Computed values

Compound, Space group, Case, Theory, Remark, Result
As₂C₂HfTa₃, "P3m1, #156", "(112̄0)-oriented surface, 6.6 Å film", PBEsol, -, E_vac − EF 4.2 eV
Co₂SnZr₂, "Cmmm, #65", "(100)-oriented surface, 7.8 Å film", r2SCAN, -, "near-Fermi-level density of states (DOS, window half-width ≈ 0.2 eV) 0.718 states/eV per atom"
Cu₃SbSeTe₃, "Cm, #8", -, PBEsol, -, "near-Fermi-level density of states (DOS, window half-width ≈ 0.4 eV) 0.408 states/eV per atom; enthalpy of mixing ΔH_mix from the I4̄2m end members Cu₃SbSe₄ and Cu₃SbTe₄ 6.077 meV atom⁻¹"
GaNb₂Zn₃, "R3̄m, #166", -, MS1, -, "near-Fermi-level density of states (DOS, window half-width ≈ 0.4 eV) 0.420 states/eV per atom"
AgBaMg, "I4/mmm, #139", "(100)-oriented surface, 9.4 Å film", r2SCAN, -, surface energy σ 0.5 J/m2
AsBaFMg, "P4/nmm, #129", "Ge atom occupying an As lattice site (Ge_As), 1 in 8", HLE17, doubtful, net spin magnetisation per cell 0.333 μB; largest atomic spin magnetic moment 0.097 μB
InN₃ScY, "P4/nmm, #129", -, PET-OMAD-S+D3(BJ) (machine-learned potential), -, elastic stiffness constant C44 111.7 GPa; Poisson's ratio (Hill) 0.232; aggregate compressional wave velocity VP 7.329 km s⁻¹; transverse acoustic velocity vT in polycrystalline form 4.330 km s⁻¹; θD^el 616.3 K
NbNiAl2, I-4m2, "(100) surface, 5.7 Å film", r2SCAN, -, "near-Fermi-level density of states (DOS, window half-width ≈ 0.2 eV) 0.665 states/eV per atom"
InAl3P2Sb2, P3m1, -, PBEsol, -, bulk elastic modulus 62 GPa
GaNi₂Y, "P6₃/mmc, #194", -, HSE06, doubtful: it includes the strain energy of another functional's geometry, formation energy from the elements -0.6 eV atom⁻¹
Ba₃Ga₂Pt₇, "C2/m, #12", -, HSE06, doubtful: it includes the strain energy of another functional's geometry, formation energy from the elements -0.9 eV atom⁻¹
ordered Mg₀.₅Cd₀.₅S, "P4̄m2, #115", "Cu atom occupying a Mg lattice site (Cu_Mg), 1 in 8", OFR2, doubtful: it includes the strain energy of another functional's geometry, substitutional energy 3.2 eV